Computed values

Crystal; Space group; Theory; Result
iodine dioxide (IO2); No. 14; HSE06 hybrid DFT; calculated band-gap energy 2.53 eV
CaHf3Se6Cl2; R-3m; r2SCAN meta-GGA; formation energy -1.83 eV atom⁻¹